First-principles data

crystal & system & method & remark & reaction energy of the ligand's uptake [eV] \\
\hline
sixfold-coordinated site on the α-AlF$_3$ (01$\bar{1}$2) surface & reaction AlBr2* + F* + SiBr4(g) → AlBr3* + SiFBr3(g) at a top Al atom (originally bonded to 6 F), 1.92 nm² supercell & ωB97M-V//r²SCAN+rVV10 & not checked against measurements; a state may be metastable & 1.21 \\
β-ZrF$_4$(100) slab & reaction Zr(CH3COO)3* + F* + CH3COOH(g) → Zr(CH3COO)4* + HF(g) at a top Zr atom (originally bonded to 6 F), 1.54 nm² supercell & ωB97M-V//r²SCAN+rVV10 & not checked against measurements; a state may be metastable & 0.77 \\
F-terminated m-ZrO$_2$($\bar{1}$11) (18.0 F nm⁻²) & reaction Zr(acac)* + F* + Sn(acac)2(g) → Zr(acac)2* + SnF(acac)(g) at a top Zr atom (originally bonded to 6 F; already out on the surface, 6.4 Å from its lattice site), reconstructed surface, 1.33 nm² cell & r²SCAN+rVV10 & not checked against measurements; includes a rearrangement of the surface; the last uptake includes an O atom's return to its site; the surface has many rebuilt forms, and lower ones may exist; the surface is metastable, as it has a lower form & -0.98 \\
(101) surface of ZnF$_2$ & reaction Zn(CH3)* + F* + Al(CH3)3(g) → Zn(CH3)2* + AlF(CH3)2(g) at a top Zn atom (originally bonded to 5 F), 1.32 nm² supercell & RPBE//r²SCAN+rVV10 & not checked against measurements; a state may be metastable & -0.04 \\
(010) surface of YF$_3$ & reaction YI2* + F* + HI(g) → YI3* + HF(g) at a top Y atom (originally bonded to 8 F), 1.66 nm² supercell & ωB97M-V//r²SCAN+rVV10 & not checked against measurements & 0.17 \\
GaF$_3$(01$\bar{1}$2) slab with one more GaF$_3$ unit & reaction Ga(HCOO)2* + F* + HCOOH(g) → Ga(HCOO)3* + HF(g) at the added Ga atom (originally bonded to 6 F), 2.01 nm² supercell & r²SCAN+rVV10 & not checked against measurements; a state is an ion pair, not a neutral adsorbed molecule; a state may be metastable & -0.02 \\
fluorinated α-Al$_2$O$_3$(0001) with 10.2 F/nm² & reaction AlBr* + F* + SiBr4(g) → AlBr2* + SiFBr3(g) at a top Al atom (originally bonded to 3 F and 3 O), reconstructed surface, 1.37 nm² cell & r²SCAN+rVV10 & not checked against measurements; the surface has many rebuilt forms, and lower ones may exist & -0.04 \\
clean Sc$_2$O$_3$(111), bixbyite (D5_3) structure & reaction Sc(hfac)* + Hhfac(g) → Sc(hfac)2* + H* (on O) at a top Sc atom (originally bonded to 5 O), 1.67 nm² supercell & r²SCAN+rVV10 & not checked against measurements; a state may be metastable & -2.04 \\
amorphous ZrF4 & reaction Zr(OCH3)* + F* + CH3OH(g) → Zr(OCH3)2* + HF(g) at a top Zr atom (originally bonded to 6 F), 1.39 nm² cell & rev-vdW-DF2//r²SCAN+rVV10 & not checked against measurements; one site of one small amorphous model & 0.17 \\
bare β-Ga2O3(010) & reaction GaCl3* + CO(g) → GaCl3(CO)* at a top Ga atom (originally bonded to 3 O), 1.37 nm² cell & HSE06-D3(BJ)//r²SCAN+rVV10 & not checked against measurements; a state may be metastable; the surface is metastable, as it has a lower form & 0.21 \\
CuCl(110) & reaction Cu* + Cl* + Hdmae(g) → Cu(dmae)* + HCl(g) (dmae = 2-dimethylaminoethoxide) at a top Cu atom (originally bonded to 3 Cl), 1.60 nm² cell & HSE06-D3(BJ)//r²SCAN+rVV10 & not checked against measurements; the whole slab distorted, so it may not be the real surface & 0.52 \\